DFT results

Q: What does PBEsol ΔSCF on r2SCAN+rVV10 geometries give for a surface Zn atom (bonded to 4 O; 1.3 Å below the adsorbate-free surface's top heavy atom; one of 2 alike) beside intact adsorbed EtOH on hydroxylated wurtzite ZnO(0001) with a bridging OH density of 5.6 × 10¹⁴ cm⁻² (coverage 0.92 per nm²) (remark: the slab has an unscreened polarization field; the slab's own field lowers the top's lines by roughly 0.2 eV against the substrate's; its calibration, in a metal, may not carry over; at best metastable, as a reacted form is lower; a bond of the surface opens)?
A: The binding energy E_b of the zinc 2p3/2 level with respect to the vacuum level of the surface without adsorbates (calibrated to one measured line) is 1024.51 eV.

Q: What does transition-state theory on rev-vdW-DF2//r2SCAN+rVV10 give for the reaction N-H* + MgCp2 → N-Mg(C5H5)* + CpH (first ligand exchange) on β-Si3N4(0001), surface coverage 6.0 NH2 nm⁻² and 6.0 NH nm⁻² (1.50 nm² cell) (remark: r2SCAN+rVV10 missed its lab check on barriers; a higher saddle may lie on the way)?
A: The common logarithm of the rate constant in s⁻¹ for the adsorbed reactant to cross the barrier at 100 °C is -3.0, the common logarithm of the rate constant in s⁻¹ for the adsorbed reactant to cross the barrier at 200 °C is 0.3, the common logarithm of the rate constant in s⁻¹ for the adsorbed reactant to cross the barrier at 300 °C is 2.4 and the common logarithm of the rate constant in s⁻¹ for the adsorbed reactant to cross the barrier at 400 °C is 3.9.

Q: What does RPBE give for Al at the Σ11 (113)[1-10] symmetric tilt grain boundary in bcc Mo (one solute atom per 0.99 nm²) (remark: the same calculation in r2SCAN missed its lab check)?
A: The energy change on moving the solute from a substitutional site in bulk Mo to the most stable segregation site is -0.38 eV.

Q: What does RPBE//rev-vdW-DF2 give for CH3C(CH2)OH adsorbed on Ni/Si-terminated NiSi(111) (remark: the same calculation in rev-vdW-DF2 missed its lab check on binding energies)?
A: The harmonic Gibbs free energy of adsorption at 10 Pa and 200 °C is 0.75 eV, the harmonic Gibbs free energy of adsorption at 10 Pa and 300 °C is 1.04 eV and the harmonic Gibbs free energy of adsorption at 10 Pa and 400 °C is 1.33 eV.

Q: What does r2SCAN-D4//ωB97X-D3(BJ) give for the gas-phase dissociative electron attachment e⁻ + C5F12 → n-C3F7 + C2F5⁻ (parent molecule: perfluoropentane) (remark: not checked against measurements)?
A: The thermodynamic threshold (T = 0 K) is 1.68 eV.

Q: What does r2SCAN+rVV10 give for HfO2 (polar orthorhombic, No. 29) doped with Sc and W on 6.25% and 3.12% of the cation sites respectively (stress-free, one quasi-random Hf29Sc2WO64 cell)?
A: The volume per cation site is 32.98 Å^3 and the average polar distortion amplitude per anion, measured from the fluorite positions is 0.283 Å.

Q: What does r2SCAN+rVV10 give for a surface Zn atom (bonded to 3 O, and to N of the adsorbate; 1.6 Å below the adsorbate-free surface's top heavy atom) beside reacted trisilylamine (split into H8NSi3 (on O and Zn) and H (on Ga)) on bare amorphous InGaZnO4 (coverage 0.86 per nm²) (remark: one small patch, and a learned potential made the glass; other products may be lower)?
A: The shortest Zn–O bond is 1.91 Å, the largest bonded Zn–O distance is 2.02 Å and the Zn–N bond length to the adsorbate is 2.17 Å.

Q: What does r2SCAN + T-matrix and Boltzmann transport give for Sb incorporated on the Al sublattice in zinc blende aluminum phosphide (F-43m) (charge +2, no free-carrier scattering, 1e20 defects/cm³) (remark: this method missed its lab check on dopants that give free carriers; the defect's scattering is probably a little low)?
A: The mean phonon-defect scattering rate at 1 THz (force-constant perturbation only) is 0.021 ns⁻¹, the mean phonon-defect scattering rate at 1.5 THz (force-constant perturbation only) is 0.15 ns⁻¹, the mean phonon-defect scattering rate at 2 THz (force-constant perturbation only) is 0.54 ns⁻¹, the mean phonon-defect scattering rate at 3 THz (force-constant perturbation only) is 4.0 ns⁻¹, the mean phonon-defect scattering rate at 4 THz (force-constant perturbation only) is 26 ns⁻¹ and the mean phonon-defect scattering rate at 6 THz (force-constant perturbation only) is 17 ns⁻¹.

Task: estimate the r2SCAN+rVV10 on rescaled rev-vdW-DF2 geometries result for Ta in place of one Si atom in the top plane of the Co/Si-terminated CoSi(100) surface (remark: the same calculation in rev-vdW-DF2 missed its lab check on pure metals; the slab may have a lower magnetic state).
Answer: seg. energy (ref. like site at depth 4.4 Å, negative favors this site) -0.28 eV

Q: What does r2SCAN+rVV10 give for Ta(NMe2)5 adsorbed on Si(111), with one CH3 on each top Si atom (coverage 0.87 per nm², intact)?
A: The adsorbate charge state from Bader charge analysis (net charge, electron gain negative) is 0.00 e and the ΔE_vac on adsorption is -0.27 eV.

Q: What does RPBE ΔSCF on r2SCAN+rVV10 geometries give for an O atom (bonded to C, and to Rh of the surface) of intact adsorbed acetic acid on clean Rh(111) (coverage 1.01 per nm²) (remark: not checked against measurements)?
A: The ΔE_B(O 1s) relative to C-bonded O in AcOH gas with the surface's pre-adsorption work function added is -1.07 eV.

Q: What does HSE06+rVV10 on r2SCAN+rVV10 geometries give for single Na atom on Se-deficient freestanding monolayer InSe, one Se atom removed from the top surface (remark: not checked against measurements)?
A: The penetration barrier from above, relative to the landing site is 2.08 eV and the E_b(bottom→top) through the sheet, referenced to the landing site is 2.32 eV.

Q: What does PBEsol ΔSCF on r2SCAN+rVV10 geometries give for a C atom (in C3H7O2; bonded to H, 2 O and C) of reacted EtCOOH (turned into C3H7O2 (with H from the slab, on Si)) on Si0.5Ge0.5(100)-(2×1), with one H on each dimer atom (coverage 0.82 per nm²) (remark: not checked against measurements; one random arrangement of the alloy; other products may be lower)?
A: The core-level C 1s binding-energy shift (relative to C bonded to 2 O and C in gaseous EtCOOH) is -2.52 eV.

Q: What does HSE06 give for an interstitial C atom in monoclinic hafnium oxide (P21/c) (net spin 1 μB at charge -3 and 0 μB at charge -4, in a metastable form at charge -3) (remark: one charge is never the lowest (negative U); the same atoms are lower as another defect)?
A: The mass-weighted structural difference ΔQ = (Σ m_i ΔR_i²)^½ between charge states -3 and -4 is 4.09 amu^½ Å and the max. atomic displacement, -3/-4 is 0.27 Å.

Q: What does r2SCAN+rVV10 with HSE06 band edges give for an interstitial W atom in GaSb (gallium antimonide) (remark: an unsure finite-size correction; a lower state may be missing; spin-orbit coupling matters here, and is left out; less sure for a partly filled d or f shell; a charge may not be stable)?
A: The (2+/+) thermodynamic transition level above the valence band edge is 0.10 eV and the (2+/+) thermodynamic transition level below the conduction band edge is 0.78 eV.

Q: What does scalar-relativistic ωB97M-V give for an isolated pair of neutral Ca and Nb atoms (lowest electronic state found, spin-unrestricted) (remark: unlike r2SCAN's)?
A: The number of unpaired electrons (n_α − n_β) at r = 0.25 Å is 1, the number of unpaired electrons (n_α − n_β) at r = 1.8 Å is 1 and the number of unpaired electrons (n_α − n_β) at r = 2 Å is 1.